First-principles data

h-tungsten trioxide [P6/mmm] was studied in r2SCAN, where its elastic stiffness coefficient c44 equals 64.22 GPa, its VRH Poisson's ratio equals 0.241, its vL (polycrystal) equals 7.453 km/s, its polycrystalline transverse sound velocity equals 4.354 km/s and its θD^el equals 583.4 K. When WO3 (phase not stated) is measured, the Debye temperature is 380 K (1 to 55 K, calorimetric, heat capacity). Within PET-OMat-S (machine-learned potential), In₂GeGa₂Te₅ [R3m] is found to have an elastic stiffness coefficient c44 of 13.11 GPa, a VRH Poisson's ratio of 0.325, a vL (polycrystal) of 3.097 km/s, a polycrystalline transverse sound velocity of 1.578 km/s and a θD^el of 172.6 K. V₂Ta₃Hf₂C₇ [R3m] was studied in MACE-MPA-0 (machine-learned potential), where its elastic stiffness coefficient c44 equals 225.9 GPa. Within PET-OMat-S (machine-learned potential), HgCdS₂ [P3m1] is found to have an elastic stiffness coefficient c44 of 14.34 GPa. SnGeSeTe [P4/mmm] was studied in PET-OMAD-S (machine-learned potential), where its elastic stiffness coefficient c44 equals 11.96 GPa, its VRH Poisson's ratio equals 0.308, its vL (polycrystal) equals 3.738 km/s, its polycrystalline transverse sound velocity equals 1.967 km/s and its θD^el equals 219.7 K. SnC₇ [P4̄3m] was studied in LAK, where its elastic stiffness coefficient c44 equals 208.8 GPa, its VRH Poisson's ratio equals 0.200, its theoretical Vickers hardness (Hv, empirical model) equals 29.91 GPa, its vL (polycrystal) equals 10.20 km/s, its polycrystalline transverse sound velocity equals 6.245 km/s and its θD^el equals 1014 K. Within SevenNet-l3i5 (machine-learned potential), InSi₂VO₈ [I4̄m2] is found to have an elastic stiffness coefficient c44 of 40.33 GPa, a VRH Poisson's ratio of 0.357, a vL (polycrystal) of 7.718 km/s, a polycrystalline transverse sound velocity of 3.640 km/s and a θD^el of 556.9 K. K2Cd2PSb [P3m1] was studied in PET-MAD-S 1.6 (machine-learned potential), where its elastic stiffness coefficient c44 equals 4.34 GPa and its VRH Poisson's ratio equals 0.293. Ru (ruthenium) [Fm3̄m] was studied in PBEsol, where its elastic stiffness coefficient c44 equals 275.9 GPa, its VRH Poisson's ratio equals 0.248, its vL (polycrystal) equals 7.043 km/s, its polycrystalline transverse sound velocity equals 4.074 km/s and its θD^el equals 567.3 K. As measured, Ru (P63/mmc) has a transverse speed of sound of 3668 m/s (polycrystal, 293 K). As measured, Ru (hcp, P63/mmc) has a Poisson's ratio of 0.25 and a longitudinal speed of sound of 6534 m/s. As measured, Ru (hexagonal, P63/mmc) has a Debye temperature of 600 K. Within LDA, Hg₃S₂Se [I4̄m2] (remark: doubtful) is found to have an elastic stiffness coefficient c44 of 22.37 GPa, a VRH Poisson's ratio of 0.392, a vL (polycrystal) of 3.200 km/s, a polycrystalline transverse sound velocity of 1.349 km/s and a θD^el of 153.5 K. Within PET-MAD-S 1.6 (machine-learned potential), InGa₃Sb₄ [P3m1] is found to have an elastic stiffness coefficient c44 of 21.92 GPa. Zn3SeTe2 [P3m1] was studied in Stillinger-Weber (force field), where its elastic stiffness coefficient c44 equals 25.23 GPa, its VRH Poisson's ratio equals 0.321, its vL (polycrystal) equals 4.399 km/s, its polycrystalline transverse sound velocity equals 2.261 km/s and its θD^el equals 252.9 K. Within MACE-MPA-0 (machine-learned potential), NiFeO₂ [P4/mmm] is found to have an elastic stiffness coefficient c44 of 80.37 GPa, a VRH Poisson's ratio of 0.342, a vL (polycrystal) of 6.994 km/s, a polycrystalline transverse sound velocity of 3.425 km/s and a θD^el of 527.3 K. Within PET-OMat-S (machine-learned potential), NbTaC₂ [R3̄m] is found to have an elastic stiffness coefficient c44 of 206.1 GPa, a VRH Poisson's ratio of 0.260, a vL (polycrystal) of 6.959 km/s, a polycrystalline transverse sound velocity of 3.965 km/s and a θD^el of 584.1 K. Ni₃PtFe₄ [P4/mmm] was studied in EAM (force field), where its elastic stiffness coefficient c44 equals 96.81 GPa, its VRH Poisson's ratio equals 0.358, its vL (polycrystal) equals 4.506 km/s, its polycrystalline transverse sound velocity equals 2.118 km/s and its θD^el equals 314.5 K. Within PET-OMat-S (machine-learned potential), Nb₂BiAsS₄ [P3̄m1] is found to have an elastic stiffness coefficient c44 of 13.08 GPa, a VRH Poisson's ratio of 0.353, a vL (polycrystal) of 4.694 km/s, a polycrystalline transverse sound velocity of 2.238 km/s and a θD^el of 272.2 K.